Computed values

r²SCAN predicts that intermetallic YCo$_{4}$Al$_{8}$ in I4/mmm has an interband ε$_{2}$ at 0.5 eV of 81, an interband ε$_{2}$ at 0.75 eV of 57, an interband ε$_{2}$ at 1 eV of 41, an interband ε$_{2}$ at 1.25 eV of 31, an interband ε$_{2}$ at 1.5 eV of 20 and an interband ε$_{2}$ at 2 eV of 15. r²SCAN predicts that the scandium rhodium gallium germanide Sc$_{3}$Rh$_{2}$Ga$_{3}$Ge in P$\bar{6}$2m has an interband ε$_{2}$ at 0.5 eV of 33, an interband ε$_{2}$ at 0.75 eV of 29, an interband ε$_{2}$ at 1 eV of 35, an interband ε$_{2}$ at 1.25 eV of 35, an interband ε$_{2}$ at 1.5 eV of 28 and an interband ε$_{2}$ at 2 eV of 23. r²SCAN predicts that intermetallic LaRhSn$_{3}$ in P2/m has an interband ε$_{2}$ at 0.5 eV of 38, an interband ε$_{2}$ at 0.75 eV of 19, an interband ε$_{2}$ at 1 eV of 14, an interband ε$_{2}$ at 1.25 eV of 15, an interband ε$_{2}$ at 1.5 eV of 17 and an interband ε$_{2}$ at 2 eV of 17. r²SCAN predicts that Ti5Si2P in I4/mcm has an interband ε$_{2}$ at 3 eV of 13 and an interband ε$_{2}$ at 5 eV of 9.0. r²SCAN gives intermetallic AgAu$_{6}$Zn$_{2}$ in P$\bar{6}$2m an interband ε$_{2}$ at 0.5 eV of 151, an interband ε$_{2}$ at 0.75 eV of 80, an interband ε$_{2}$ at 1 eV of 25, an interband ε$_{2}$ at 1.25 eV of 13, an interband ε$_{2}$ at 1.5 eV of 10 and an interband ε$_{2}$ at 2 eV of 8.3. r²SCAN gives ScZn4 in I4/mmm an interband ε$_{2}$ at 3 eV of 17 and an interband ε$_{2}$ at 5 eV of 5.3. r²SCAN predicts that the scandium titanium indium carbide Sc$_{2}$TiInC in P4/mmm has an interband ε$_{2}$ at 0.5 eV of 14, an interband ε$_{2}$ at 0.75 eV of 4.2, an interband ε$_{2}$ at 1 eV of 7.7, an interband ε$_{2}$ at 1.25 eV of 14, an interband ε$_{2}$ at 1.5 eV of 18 and an interband ε$_{2}$ at 2 eV of 20. r2SCAN+rVV10 gives Ag$_{2}$MgAsSe$_{4}$ in I$\bar{4}$ an interband ε$_{2}$ at 0.5 eV of 0.00, an interband ε$_{2}$ at 0.75 eV of 1.7, an interband ε$_{2}$ at 1 eV of 6.3, an interband ε$_{2}$ at 1.25 eV of 2.1, an interband ε$_{2}$ at 1.5 eV of 3.8 and an interband ε$_{2}$ at 2 eV of 6.5. r²SCAN predicts that intermetallic Ti$_{2}$Pd$_{8}$Zn in C2/m has an interband ε$_{2}$ at 0.5 eV of 85, an interband ε$_{2}$ at 0.75 eV of 56, an interband ε$_{2}$ at 1 eV of 42, an interband ε$_{2}$ at 1.25 eV of 36, an interband ε$_{2}$ at 1.5 eV of 32 and an interband ε$_{2}$ at 2 eV of 28. r²SCAN gives intermetallic ErMn$_{12}$ in I$\bar{4}$m2 an interband ε$_{2}$ at 0.5 eV of 32, an interband ε$_{2}$ at 0.75 eV of 41, an interband ε$_{2}$ at 1 eV of 36, an interband ε$_{2}$ at 1.25 eV of 33, an interband ε$_{2}$ at 1.5 eV of 27 and an interband ε$_{2}$ at 2 eV of 17. r²SCAN gives the yttrium platinum silicide Y$_{2}$PtSi in Amm2 an interband ε$_{2}$ at 3 eV of 8.0 and an interband ε$_{2}$ at 5 eV of 9.4. r²SCAN gives the scandium silver germanide ScAgGe in Pnma an interband ε$_{2}$ at 3 eV of 16 and an interband ε$_{2}$ at 5 eV of 7.7. r²SCAN gives the strontium palladium copper arsenide Sr$_{2}$Pd$_{3}$CuAs$_{4}$ in P$\bar{4}$m2 an interband ε$_{2}$ at 3 eV of 5.7 and an interband ε$_{2}$ at 5 eV of 7.2. r²SCAN gives CaAgGa2Al2 in P-3m1 an interband ε$_{2}$ at 0.5 eV of 32, an interband ε$_{2}$ at 0.75 eV of 25, an interband ε$_{2}$ at 1 eV of 22, an interband ε$_{2}$ at 1.25 eV of 21, an interband ε$_{2}$ at 1.5 eV of 30 and an interband ε$_{2}$ at 2 eV of 29. r²SCAN predicts that CaNi2Cu in R-3m has an interband ε$_{2}$ at 0.5 eV of 44, an interband ε$_{2}$ at 0.75 eV of 52, an interband ε$_{2}$ at 1 eV of 50, an interband ε$_{2}$ at 1.25 eV of 35, an interband ε$_{2}$ at 1.5 eV of 26 and an interband ε$_{2}$ at 2 eV of 18. r²SCAN predicts that intermetallic IrGa in P2$_{1}$3 has an interband ε$_{2}$ at 0.5 eV of 34, an interband ε$_{2}$ at 0.75 eV of 27, an interband ε$_{2}$ at 1 eV of 16, an interband ε$_{2}$ at 1.25 eV of 16, an interband ε$_{2}$ at 1.5 eV of 24 and an interband ε$_{2}$ at 2 eV of 20. r²SCAN predicts that La2Rh6P in Fm-3m has an interband ε$_{2}$ at 0.5 eV of 48, an interband ε$_{2}$ at 0.75 eV of 32, an interband ε$_{2}$ at 1 eV of 17, an interband ε$_{2}$ at 1.25 eV of 15, an interband ε$_{2}$ at 1.5 eV of 27 and an interband ε$_{2}$ at 2 eV of 19. r²SCAN predicts that intermetallic Sc$_{3}$Ru$_{4}$Al in Pmmm has an interband ε$_{2}$ at 3 eV of 14 and an interband ε$_{2}$ at 5 eV of 13. r²SCAN predicts that intermetallic LaRuAl$_{5}$ in P4/mmm has an interband ε$_{2}$ at 3 eV of 15 and an interband ε$_{2}$ at 5 eV of 7.8. r²SCAN gives Sc2NTe in R-3m an interband ε$_{2}$ at 3 eV of 9.5 and an interband ε$_{2}$ at 5 eV of 8.6. r²SCAN predicts that intermetallic TaZnGa$_{2}$ in I$\bar{4}$m2 has an interband ε$_{2}$ at 0.5 eV of 5.4, an interband ε$_{2}$ at 0.75 eV of 10, an interband ε$_{2}$ at 1 eV of 17, an interband ε$_{2}$ at 1.25 eV of 19, an interband ε$_{2}$ at 1.5 eV of 16 and an interband ε$_{2}$ at 2 eV of 17. r²SCAN predicts that YIr3B2 in P6/mmm has an interband ε$_{2}$ at 0.5 eV of 55, an interband ε$_{2}$ at 0.75 eV of 39, an interband ε$_{2}$ at 1 eV of 24, an interband ε$_{2}$ at 1.25 eV of 21, an interband ε$_{2}$ at 1.5 eV of 19 and an interband ε$_{2}$ at 2 eV of 19. r²SCAN gives Ta3NbOs2 in Cmmm an interband ε$_{2}$ at 0.5 eV of 49, an interband ε$_{2}$ at 0.75 eV of 39, an interband ε$_{2}$ at 1 eV of 35, an interband ε$_{2}$ at 1.25 eV of 43, an interband ε$_{2}$ at 1.5 eV of 39 and an interband ε$_{2}$ at 2 eV of 35. r²SCAN predicts that the scandium zinc germanide Sc$_{2}$Zn$_{2}$Ge$_{3}$ in C2/m has an interband ε$_{2}$ at 3 eV of 17 and an interband ε$_{2}$ at 5 eV of 9.7. r²SCAN gives MgZrPdAu in F-43m an interband ε$_{2}$ at 0.5 eV of 88, an interband ε$_{2}$ at 0.75 eV of 32, an interband ε$_{2}$ at 1 eV of 16, an interband ε$_{2}$ at 1.25 eV of 12, an interband ε$_{2}$ at 1.5 eV of 8.5 and an interband ε$_{2}$ at 2 eV of 9.1. r²SCAN gives Ti3C2Bi in P63/mmc an interband ε$_{2}$ at 3 eV of 15 and an interband ε$_{2}$ at 5 eV of 11. r²SCAN gives intermetallic Zr$_{2}$RuZn$_{3}$ in R$\bar{3}$m an interband ε$_{2}$ at 3 eV of 13 and an interband ε$_{2}$ at 5 eV of 6.2. r²SCAN gives intermetallic CaMgAg$_{4}$Ga$_{2}$ in R$\bar{3}$m an interband ε$_{2}$ at 0.5 eV of 64, an interband ε$_{2}$ at 0.75 eV of 34, an interband ε$_{2}$ at 1 eV of 28, an interband ε$_{2}$ at 1.25 eV of 24, an interband ε$_{2}$ at 1.5 eV of 17 and an interband ε$_{2}$ at 2 eV of 13. r²SCAN gives intermetallic YSc$_{2}$Ag in P4mm an interband ε$_{2}$ at 0.5 eV of 51, an interband ε$_{2}$ at 0.75 eV of 34, an interband ε$_{2}$ at 1 eV of 29, an interband ε$_{2}$ at 1.25 eV of 24, an interband ε$_{2}$ at 1.5 eV of 21 and an interband ε$_{2}$ at 2 eV of 13. r²SCAN predicts that Sc$_{2}$V$_{4}$Si$_{3}$C$_{3}$ in C2/c has an interband ε$_{2}$ at 3 eV of 14 and an interband ε$_{2}$ at 5 eV of 14. r²SCAN gives BaPd6Ga12 in R-3m an interband ε$_{2}$ at 3 eV of 12 and an interband ε$_{2}$ at 5 eV of 6.6. r²SCAN gives ErNi10Si2 (erbium nickel silicide) in P4/nmm an interband ε$_{2}$ at 3 eV of 12 and an interband ε$_{2}$ at 5 eV of 5.9.